Computed values

Formula & Symmetry & Method & Volume [Å³/atom] \\
\hline
Rh$_{2}$HfSn & Fm$\bar{3}$m & r²SCAN & 16.8 \\